Computed values

r²SCAN+SOC gives conduction electrons in ferroelectric TaLiO3 [R3c] a thermopower S with 1e+18 carriers/cm³ at 600 K of -772 μV K⁻¹, a thermopower S with 1e+19 carriers/cm³ at 600 K of -574 μV K⁻¹, a thermopower S with 1e+20 carriers/cm³ at 600 K of -378 μV K⁻¹ and a thermopower S with 1e+21 carriers/cm³ at 600 K of -190 μV K⁻¹.
HSE06+SOC gives conduction electrons in NASICON-type NaTi2P3O12 (remark: The electrons are so heavy that they may hop rather than move in bands, which the calculation assumes) a thermopower S with 1e+18 carriers/cm³ at 600 K of -823 μV K⁻¹, a thermopower S with 1e+19 carriers/cm³ at 600 K of -625 μV K⁻¹, a thermopower S with 1e+20 carriers/cm³ at 600 K of -427 μV K⁻¹ and a thermopower S with 1e+21 carriers/cm³ at 600 K of -234 μV K⁻¹.
HSE06+SOC predicts that conduction electrons in TaAg3Se2S2 [Cmm2] has a thermopower S with 1e+18 carriers/cm³ at 600 K of -699 μV K⁻¹, a thermopower S with 1e+19 carriers/cm³ at 600 K of -501 μV K⁻¹, a thermopower S with 1e+20 carriers/cm³ at 600 K of -305 μV K⁻¹ and a thermopower S with 1e+21 carriers/cm³ at 600 K of -116 μV K⁻¹.
r²SCAN+SOC predicts that free holes in HgCaO2 [R-3m] has a thermopower S with 1e+18 carriers/cm³ at 600 K of 688 μV K⁻¹, a thermopower S with 1e+19 carriers/cm³ at 600 K of 491 μV K⁻¹, a thermopower S with 1e+20 carriers/cm³ at 600 K of 301 μV K⁻¹ and a thermopower S with 1e+21 carriers/cm³ at 600 K of 147 μV K⁻¹.
HSE06+SOC gives free holes in wurtzite AlP a thermopower S with 1e+18 carriers/cm³ at 600 K of 636 μV K⁻¹, a thermopower S with 1e+19 carriers/cm³ at 600 K of 439 μV K⁻¹, a thermopower S with 1e+20 carriers/cm³ at 600 K of 248 μV K⁻¹ and a thermopower S with 1e+21 carriers/cm³ at 600 K of 99 μV K⁻¹.
r²SCAN+SOC gives conduction electrons in GaAgBaF6 [P312] a thermopower S with 1e+18 carriers/cm³ at 600 K of -514 μV K⁻¹, a thermopower S with 1e+19 carriers/cm³ at 600 K of -318 μV K⁻¹ and a thermopower S with 1e+20 carriers/cm³ at 600 K of -139 μV K⁻¹.
r²SCAN+SOC predicts that conduction electrons in melilite-type ZnSr2Ge2OS6 has a thermopower S with 1e+18 carriers/cm³ at 600 K of -454 μV K⁻¹, a thermopower S with 1e+19 carriers/cm³ at 600 K of -265 μV K⁻¹, a thermopower S with 1e+20 carriers/cm³ at 600 K of -131 μV K⁻¹ and a thermopower S with 1e+21 carriers/cm³ at 600 K of -50 μV K⁻¹.
r²SCAN+SOC predicts that electrons in Mg2HgZnS4 [I-42m] has a thermopower S with 1e+18 carriers/cm³ at 600 K of -398 μV K⁻¹, a thermopower S with 1e+19 carriers/cm³ at 600 K of -208 μV K⁻¹ and a thermopower S with 1e+20 carriers/cm³ at 600 K of -70 μV K⁻¹.